NbSe3 in P21/m by r2SCAN+rVV10 => flat-surface absorptance averaged over the solar spectrum 56 %, LSPR quality factor −ε′/ε″ (λ = 633 nm) 0.00, power reflection coefficient at 633 nm 41 %
KLaHf2O6 in R3 by r²SCAN => mass density 7.61 g/cc, E_coh per atom 6.97 eV per atom
L12 PdCu3 in Pm-3m by r²SCAN => mass density 9.96 g/cc, E_compound − E_competing phases -11 meV atom⁻¹, E_coh per atom 4.04 eV per atom, DOS at the Fermi level 0.37 per eV per atom
EuTh2B6C3 in R-3m by r²SCAN => heat of formation -0.52 eV per atom
HgAsO3 in P-31m by r2SCAN+rVV10 => lowest optical phonon frequency at Γ 31 cm^-1, highest optical phonon frequency for q → 0 including the nonanalytic term 757 cm^-1
LuAl2Si2 in P-3m1 by r²SCAN => atomic volume 19.2 Å3/atom
LaRhSi3 in I4mm by r²SCAN => mass density 6.01 g/cc, E_compound − E_competing phases -58 meV atom⁻¹, E_coh per atom 5.54 eV per atom, DOS at the Fermi level 0.36 per eV per atom
La2UO6 in P-3m1 by r²SCAN (remark: without LO-TO splitting) => top zone-centre optical mode 691 cm^-1